formula & space group & theory & magnetic moment per atom [μ_B/atom] \\
\hline
CaZnNp2O8 & Cmmm & r²SCAN & 0.00 \\
CsZnAmTe3 & Cmcm & r²SCAN+rVV10 & 0.00 \\
Ba₃AlS₅ & I4/mcm, no. 140 & r²SCAN+rVV10 & 0.11 \\
Rb3Ca2PuO6 & C2/m & r²SCAN+U & 0.25 \\